Computed values

With rev-vdW-DF2, we obtain for an ordered monolayer of the sulfonic acid C10H5F17O3S (R-SO3H → RSO3* + H*, R = 1H,1H,2H,2H-perfluorodecyl, H* on a surface anion) on clean rutile SnO₂(110) slab (3.11 molecules per nm², 2 per cell) (remark: sensitive to the slab's thickness) a total number of gauche linkages in the tails of 0 per cell, a number of adsorbate–surface bonds averaged over the molecules of 1.5 per molecule and an avg. bond length, adsorbate O to substrate Sn of 2.14 Å. Calculations on the reaction O-AlEt2* + H2O → O-AlEt(OH)* + C2H6 (co-reactant's ligand exchange; following O-H* + AlEt3 → O-AlEt2* + C2H6; the grafted Al is bonded to one O and one OH of the surface) on amorphous Ta₂O₅ with an areal OH density of 4.7 groups/nm² (1.27 nm² cell) with transition-state theory on r2SCAN+rVV10 (remark: this method missed its lab check on barriers; a lower path may exist; one patch of a glass that a learned potential made) yield a base-10 logarithm of the per-site rate (s⁻¹, per free site) of barrier crossing from the gas at 1 Torr and 200 °C of 1.5, a base-10 logarithm of the per-site rate (s⁻¹, per free site) of barrier crossing from the gas at 1 Torr and 300 °C of 1.7, a base-10 logarithm of the per-site rate (s⁻¹, per free site) of barrier crossing from the gas at 1 Torr and 400 °C of 1.7, a log10 of the rate coefficient in s⁻¹ for crossing the barrier out of the adsorbed state at 100 °C of 1.0, a log10 of the rate coefficient in s⁻¹ for crossing the barrier out of the adsorbed state at 200 °C of 3.5 and a log10 of the rate coefficient in s⁻¹ for crossing the barrier out of the adsorbed state at 300 °C of 5.1.